Calculated properties

Formula & Symmetry & System & expt. & Theory & Remark & Result \\
\hline
Mg2HgZnS4 & I-42m & carriers: electrons & - & PBEsol, with the gap widened to HSE06's & - & ion-clamped dielectric constant (Eg increased to the HSE06 value) 4.9; static permittivity εs (HSE06-corrected band gap) 9.0 \\
SrGa2Se4 & Cccm & - & - & r2SCAN+rVV10 & - & equilibrium crystal shape (ECS) elongation 1.61; equilibrium crystal shape (ECS) flatness 1.018; dominant facet family's share of the equilibrium crystal shape (ECS) area 52 %; weighted surface energy of the Wulff shape 0.46 J m-2; energy of formation of a 5 nm nanocrystal -1.127 eV atom⁻¹; sphericity of the equilibrium crystal shape 0.88 \\
Ag2CuSbTe4 & I-42m & Ne_i & - & r2SCAN+rVV10 & - & single-atom neon binding energy in the host -0.71 eV; V(host + one Ne atom) − V(host) 9.9 Å³; M_tot(host cell + one Ne atom) − M_tot(host cell) 0.00 Bohr magnetons \\
ordered Ge0.5Si0.5S2 & I-4 & (001) surface & - & r2SCAN meta-GGA & - & specific surface energy 0.62 J m-2 \\
Co7RhPd24 & Pm-3m & - & - & r2SCAN meta-GGA & - & shear modulus of elasticity 68 GPa; Young's modulus 182 GPa \\
Hf6C & P-31m & - & - & r2SCAN, harmonic & - & lowest zone-center optical phonon frequency from r2SCAN (imaginary modes shown as negative) 89 cm⁻¹; highest zone-centre mode frequency from r²SCAN, neglecting LO–TO splitting 555 cm⁻¹; r2SCAN frequency of the softest cell-doubling mode (imaginary shown as negative) 63 cm⁻¹; largest-magnitude imaginary frequency in the r2SCAN phonon spectrum (shown as negative, 0 if none) 0 cm⁻¹; upper limit of the r2SCAN phonon spectrum 557 cm⁻¹; phonon DOS centroid (r2SCAN) 176 cm⁻¹ \\
Ca2MnTaO6 & P2_1/m & - & - & HSE06 hybrid DFT & - & calculated E_gap 2.46 eV \\
ZnGeTeO6 & P312 & start: r²SCAN & - & GW (G₀W₀@r2SCAN) & - & calculated E_gap 4.62 eV \\
W2Ni3Si & P63/mmc & (11-22) surface & - & r2SCAN meta-GGA & - & work function 4.60 eV \\
W7Mo & R-3m & (10-10) surface & - & DFT (PBEsol) & - & specific surface energy 3.72 J m-2 \\
SrIr4B4 & P4_2/n & - & - & r2SCAN meta-GGA & - & average volume per atom 13.0 Å³ per atom \\
ilmenite-type ZnTiO3 & R-3 & - & formation enthalpy -309.1 kcal/mol, or -2.681 eV/atom (298 K) & HSEsol & - & E_form -2.62 eV atom⁻¹ \\
BaZn2Sb2 & Pnma & - & - & r2SCAN meta-GGA & - & equilibrium crystal shape (ECS) elongation 1; equilibrium crystal shape (ECS) flatness 1.049; dominant facet family's share of the equilibrium crystal shape (ECS) area 25 %; weighted surface energy of the Wulff shape 0.52 J m-2; energy of formation of a 5 nm nanocrystal -0.560 eV atom⁻¹; sphericity of the equilibrium crystal shape 0.96 \\
Y3As2Te & P-3m1 & - & - & r2SCAN meta-GGA & - & E_form -1.79 eV atom⁻¹ \\
LiZnP & F-43m & (110) surface & - & r2SCAN meta-GGA & - & IP 4.17 eV \\
Fe4Ni15Sn & P4/mmm & - & - & r2SCAN meta-GGA & the magnetic order is undecided & magnetic moment 1.11 Bohr magnetons per atom \\
rhombohedral La2NiMnO6 & R-3 & - & - & HSE06 hybrid DFT & - & calculated direct band gap 3.58 eV; D_calc 7.02 g/cm³; decomposition energy (negative if stable) -52 meV atom⁻¹ \\
TiZn & Fd-3m & (111) surface & - & r2SCAN meta-GGA & - & specific surface energy 1.67 J m-2 \\
luzonite-type In0.25Ga0.75P & P-43m & - & - & r2SCAN+rVV10 & - & shear modulus of elasticity 49 GPa; Young's modulus 124 GPa \\
Sm2Sn2O7 & Fd-3m & - & - & HSE06 hybrid DFT & 4f moments left out & magnetic moment 0.00 Bohr magnetons per atom \\
Zr5C3N2 & R-3m & (10-110) surface & - & r2SCAN meta-GGA & - & E_ads(H) from r2SCAN -0.31 eV \\
ScNi & Pm-3m & - & - & DFT (PBEsol) & - & weighted surface energy of the Wulff shape 1.521 J m-2; equilibrium crystal shape (ECS) flatness 1; equilibrium crystal shape (ECS) elongation 1; sphericity of the equilibrium crystal shape 0.93; energy of formation of a 5 nm nanocrystal -0.316 eV atom⁻¹ \\
HfVGe & P4/nmm & - & - & DFT (PBEsol) & - & E_form -0.68 eV atom⁻¹ \\
AcGe2 & I4_1/amd & - & - & r2SCAN meta-GGA & - & average volume per atom 26.2 Å³ per atom \\
K3SbSeS3 & Cmc21 & - & - & r2SCAN meta-GGA & - & D_calc 2.86 g/cm³; decomposition energy (negative if stable) 2 meV atom⁻¹; cohesive energy of the solid 3.11 eV atom⁻¹ \\
GePN3 & P21 & - & - & r2SCAN meta-GGA & - & magnetic moment 0.00 Bohr magnetons per atom \\
Al8SiO14 & Pmc2_1 & - & - & HSE06 hybrid DFT & - & calculated E_gap 5.12 eV \\
NaIn(SeO4)2 & C2/m & (001) surface & - & band alignment in G0W0 (on r2SCAN's bands) & - & ionisation potential of the most stable crystal face from one-shot GW 8.39 eV; electron affinity from one-shot GW 2.65 eV \\
AgPTe & Pnma & V_Ag^× & - & r2SCAN meta-GGA & - & total magnetic moment change ΔM upon vacancy formation 0.00 Bohr magnetons \\
Sc3Au5 & P4/mmm & - & - & r2SCAN meta-GGA & - & D_calc 12.50 g/cm³; decomposition energy (negative if stable) 9 meV atom⁻¹; cohesive energy of the solid 4.51 eV atom⁻¹; density of states at the Fermi energy 0.45 per eV per atom \\
FeCrTeO6 & P4_2nm & - & - & r2SCAN+rVV10 & - & bulk modulus B 217 GPa \\
MgF2 & Pbca & - & MgF2 (P42/mnm): density 3.2 g/cm³, cohesive energy 4.91 eV per atom (heats of formation) & r2SCAN meta-GGA & - & D_calc 3.34 g/cm³; decomposition energy (negative if stable) 79 meV atom⁻¹; cohesive energy of the solid 4.91 eV atom⁻¹ \\